Cs<sub>2</sub>F<sub>6</sub>FeRb (Fm-3m, #225) by DFT-r2SCAN => largest spin moment on one atom 4.174 μB
Ni<sub>2</sub>Si<sub>4</sub>Zr<sub>3</sub> (C2/m, #12), neutral silicon vacancy defect (3-fold site), supercell of 27 atoms by DFT-PBEsol => density of states within about 0.4 eV of the Fermi level 0.513 states/eV per atom
BiCSc<sub>2</sub>Y (P2/m, #10), germanium dopant on a bismuth site, 1 in every 6 substituted by DFT-r2SCAN => substitution energy -0.34 eV
Sr3Ca2Sb3 (P63/mcm), neutral Sr-on-Ca antisite, 32-atom cell by DFT-r2SCAN => mean outward shift of the defect site's first shell of neighbours 0.032 Å, largest shift of a host atom 0.050 Å